DFT results

According to r2SCAN meta-GGA, a self-supporting film (orientation (100), thickness 1.35 nm) of hafnium nitride (Fm-3m, No. 225) (number of atomic layers N = 6) has a separation of atomic planes 1 and 2 from the top after relaxation of 2.232 Å, a separation of atomic planes 2 and 3 from the top after relaxation of 2.260 Å and a separation of atomic planes 3 and 4 from the top after relaxation of 2.248 Å. According to DFT (PBEsol), a self-supporting film (orientation (0001), thickness 1.19 nm) of cobalt (P63/mmc, No. 194) (6 atomic planes, ordered array of 9.6 N adatoms per nm² on the upper surface) has a separation of atomic planes 1 and 2 from the top after relaxation of 2.006 Å, a separation of atomic planes 2 and 3 from the top after relaxation of 1.980 Å and a separation of atomic planes 3 and 4 from the top after relaxation of 1.969 Å. At the r2SCAN meta-GGA level, a free-standing 1.27 nm thick (101) film of Os2Al3 (I4/mmm) (21 atomic layers, both faces Al-terminated and cut 0.59 Å above the next Al layer) (remark: magnetic here, unlike the bulk, perhaps spuriously) shows a separation of atomic planes 1 and 2 from the top after relaxation of 0.305 Å, a separation of atomic planes 2 and 3 from the top after relaxation of 0.596 Å and a separation of atomic planes 3 and 4 from the top after relaxation of 0.535 Å. At the r2SCAN meta-GGA level, a self-supporting film (orientation (001), thickness 0.59 nm) of tantalum arsenide (I41md, No. 109) (non-symmetric slab, 4 layers of atoms, tantalum-terminated upper face decorated with ordered nitrogen adatoms at an areal density of 8.4 nm⁻²) shows a separation of atomic planes 1 and 2 from the top after relaxation of 1.243 Å, a separation of atomic planes 2 and 3 from the top after relaxation of 1.918 Å and a separation of atomic planes 3 and 4 from the top after relaxation of 1.018 Å. At the r2SCAN meta-GGA level, a free-standing 2.06 nm thick (0001) film of Pd2Al3 (P-3m1) (20 atomic layers, both faces Al-terminated and cut 1.02 Å above the next Pd layer) shows a separation of atomic planes 1 and 2 from the top after relaxation of 0.868 Å, a separation of atomic planes 2 and 3 from the top after relaxation of 0.739 Å and a separation of atomic planes 3 and 4 from the top after relaxation of 0.965 Å.